Calculated properties

With DFT (PBE), we obtain for monoclinic ZrTi2NiSi4 (Pm) (+1.5% shear strain between [100] and [010]) a mean distance to the nearest neighbour of 2.463 Å, a shortest distance from Si to its first shell of neighbours of 2.344 Å and a longest distance from Si to its first shell of neighbours of 2.921 Å.
Calculations on cubic TiS2 (Fd-3m) (+1.5% biaxial strain in the (001) plane, other dimensions held) with DFT (PBEsol) yield a mean distance to the nearest neighbour of 2.412 Å, a shortest distance from Ti to its first shell of neighbours of 2.412 Å and a longest distance from Ti to its first shell of neighbours of 2.420 Å.
Calculations on cubic NbCo2 (Fd-3m) (on the lattice of NbRu2) with DFT (PBEsol) yield a mean distance to the nearest neighbour of 2.668 Å and a mean distance from the Co site to its 6 nearest neighbours of 2.523 Å.
With DFT (PBEsol), we obtain for SnSi2Ge3 (P3m1) (+2% uniaxial strain along [0001], other dimensions held) a mean distance to the nearest neighbour of 2.460 Å, a shortest distance from Sn to its first shell of neighbours of 2.570 Å and a longest distance from Sn to its first shell of neighbours of 2.677 Å.
Calculations on trigonal Pt2HgS3 (P-3m1) (on the lattice of Pt2HgSe3) with DFT (r2SCAN) yield a mean distance to the nearest neighbour of 2.476 Å and a mean distance from the S site to its 3 nearest neighbours of 2.414 Å.
Calculations on rocksalt AgCl (Fm-3m) (+1.5% uniaxial strain along [110], other dimensions held) with DFT (PBEsol) yield a mean distance to the nearest neighbour of 2.723 Å, a shortest distance from Cl to its first shell of neighbours of 2.723 Å and a longest distance from Cl to its first shell of neighbours of 2.743 Å.
With DFT (LDA), we obtain for monoclinic Ir2Au2Ga3Si3 (Pm) (on the lattice of Ir2Au2Ga3Al3) a mean distance to the nearest neighbour of 2.469 Å and a mean distance from the Si site to its first shell of neighbours of 2.780 Å.
Calculations on monoclinic Hg3S2Se (C2) (+2% biaxial strain in the (001) plane, other dimensions held) with PBE+D3(BJ) yield a mean distance to the nearest neighbour of 2.420 Å, a shortest distance from S to its first shell of neighbours of 2.388 Å and a longest distance from S to its first shell of neighbours of 2.413 Å.
With PBE+D3(BJ), we obtain for trigonal VMoS3Se (P3m1) (on the lattice of NbMoS3Se) a mean distance to the nearest neighbour of 2.412 Å and a mean distance from the V site to its 6 nearest neighbours of 2.425 Å.
With DFT (PBE), we obtain for a two-dimensional crystal of HfZrSnSe6 a mean distance to the nearest neighbour of 2.702 Å, a height between the outermost atoms of 3.180 Å, a lattice constant a of 6.623 Å and a mean distance from the Sn site to its 6 nearest neighbours of 2.752 Å.
Calculations on orthorhombic Hf2SiN4 (Imma) (on the lattice of Ge2SiN4) with DFT (PBEsol) yield a mean distance to the nearest neighbour of 1.860 Å and a mean distance from the Hf site to its first shell of neighbours of 1.982 Å.
Calculations on trigonal ordered GeS0.5Se1.5 (P3m1) (on the lattice of Ti2SSe3) with PBE+D3(BJ) yield a mean distance to the nearest neighbour of 2.490 Å and a mean distance from the Ge site to its 6 nearest neighbours of 2.498 Å.
Calculations on a two-dimensional crystal of Hf2ZrSnSe8 (-0.5% biaxial strain in its plane) with DFT (PBEsol) yield a mean distance to the nearest neighbour of 2.664 Å, a height between the outermost atoms of 3.194 Å, a shortest distance from Zr to its first shell of neighbours of 2.678 Å and a longest distance from Zr to its first shell of neighbours of 2.680 Å.
Calculations on tetragonal Mn2FePt (P4/mmm) (on the lattice of Mn2FeNi) with DFT (PBE) yield a mean distance to the nearest neighbour of 2.460 Å and a mean distance from the Pt site to its 8 nearest neighbours of 2.587 Å.
Calculations on ScIn3Al2N6 (Cm) (+2.4% shear strain between [100] and [010]) with DFT (PBEsol) yield a mean distance to the nearest neighbour of 1.983 Å, a shortest distance from In to its first shell of neighbours of 2.100 Å and a longest distance from In to its first shell of neighbours of 2.191 Å.
With DFT (PBE), we obtain for a sheet of Sn4S5Te2Se (+0.5% biaxial strain in its plane) a mean distance to the nearest neighbour of 2.673 Å, a height between the outermost atoms of 3.558 Å, a shortest distance from S to its first shell of neighbours of 2.591 Å and a longest distance from S to its first shell of neighbours of 2.658 Å.
Calculations on rhombohedral InAlO3 (R3c) (on the lattice of ScAlO3) with DFT (PBE) yield a mean distance to the nearest neighbour of 1.923 Å and a mean distance from the In site to its 6 nearest neighbours of 2.196 Å.
With r2SCAN+D3(BJ), we obtain for monoclinic TaSnPt2Te8 (P2/m) (+1.5% biaxial strain in the (001) plane, other dimensions held) a mean distance to the nearest neighbour of 2.760 Å, a shortest distance from Sn to its first shell of neighbours of 2.952 Å and a longest distance from Sn to its first shell of neighbours of 2.982 Å.
With DFT (PBE), we obtain for triclinic ordered Zr0.25Hf0.25Ti0.5O2 (P-1) (+2% biaxial strain in the (001) plane, other dimensions held) a mean distance to the nearest neighbour of 2.003 Å, a shortest distance from Ti to its first shell of neighbours of 1.980 Å and a longest distance from Ti to its first shell of neighbours of 2.093 Å.
Calculations on rhombohedral SrLu2SnO6 (R32) (on the lattice of SrSc2SnO6) with DFT (PBE) yield a mean distance to the nearest neighbour of 2.054 Å and a mean distance from the Lu site to its 6 nearest neighbours of 2.150 Å.
Calculations on GeS2 (P42/mnm) (on the lattice of SnS2) with DFT (PBEsol) yield a mean distance to the nearest neighbour of 2.469 Å and a mean distance from the Ge site to its 6 nearest neighbours of 2.546 Å.
Calculations on tetragonal K2PdPbO4 (I-4m2) (on the lattice of Ag2PdPbO4) with DFT (PBEsol) yield a mean distance to the nearest neighbour of 2.174 Å and a mean distance from the K site to its 4 nearest neighbours of 2.316 Å.
With DFT (r2SCAN), we obtain for rhombohedral TiVO3 (R3c) (+2% biaxial strain in the (10-10) plane, other dimensions held) a mean distance to the nearest neighbour of 1.965 Å, a shortest distance from O to its first shell of neighbours of 1.934 Å and a longest distance from O to its first shell of neighbours of 2.150 Å.
Calculations on orthorhombic BaSrSb (Imm2) (on the lattice of BaSrBi) with DFT (PBE) yield a mean distance to the nearest neighbour of 3.532 Å and a mean distance from the Sb site to its 9 nearest neighbours of 3.706 Å.